First-principles data

Ce$_{3}$NaRb$_{4}$S$_{8}$ (R$\bar{3}$m); r²SCAN+rVV10; mean Bader charge (Rb) 0.80 e; mean Bader charge (Na) 0.86 e; mean Bader charge (Ce) 1.97 e; mean Bader charge (S) -1.24 e